Calculated properties

With HSE06, we obtain for a complex of a N-on-O substitution and H at an interstitial site (N$_\text{O}$–H$_\text{i}$) in cubic Y$_2$O$_3$ (space group #206) a pairing energy for N$_\text{O}^{3+}$ + H$_\text{i}^{1+}$ ⇌ (N$_\text{O}$–H$_\text{i}$)$^{4+}$ (positive means attraction) of -0.64 eV, a pairing energy for N$_\text{O}^{2+}$ + H$_\text{i}^{1+}$ ⇌ (N$_\text{O}$–H$_\text{i}$)$^{3+}$ (positive means attraction) of -0.40 eV, a pairing energy for N$_\text{O}^{1-}$ + H$_\text{i}^{1+}$ ⇌ (N$_\text{O}$–H$_\text{i}$)$^{0}$ (positive means attraction) of 1.85 eV and a pairing energy for N$_\text{O}^{1-}$ + H$_\text{i}^{1-}$ ⇌ (N$_\text{O}$–H$_\text{i}$)$^{2-}$ (positive means attraction) of -0.24 eV.
With HSE06, we obtain for a complex of a Cl-on-C substitution and a N-on-C substitution (Cl$_\text{C}$–N$_\text{C}$) in 4H-SiC (remark: Cl_C–N_C(+4) may not be converged) a pairing energy for Cl$_\text{C}^{3+}$ + N$_\text{C}^{1+}$ ⇌ (Cl$_\text{C}$–N$_\text{C}$)$^{4+}$ (positive means attraction) of -1.25 eV.
With PBE0, we obtain for a complex of a La-on-Hf substitution and an Y-on-Zr substitution (La$_\text{Hf}$–Y$_\text{Zr}$) in ordered Hf$_{0.5}$Zr$_{0.5}$O$_2$ (space group #7) (an ordered alloy) (remark: the host may rearrange around La_Hf(+1)) a pairing energy for La$_\text{Hf}^{1+}$ + Y$_\text{Zr}^{1-}$ ⇌ (La$_\text{Hf}$–Y$_\text{Zr}$)$^{0}$ (positive means attraction) of 0.72 eV.
Calculations on a complex of an Al-on-Sc substitution and a N-on-O substitution (Al$_\text{Sc}$–N$_\text{O}$) in C-type Sc$_2$O$_3$ with PBE0 (remark: the host may rearrange around Al_Sc–N_O(+3)) yield a pairing energy for Al$_\text{Sc}^{0}$ + N$_\text{O}^{3+}$ ⇌ (Al$_\text{Sc}$–N$_\text{O}$)$^{3+}$ (positive means attraction) of 0.98 eV.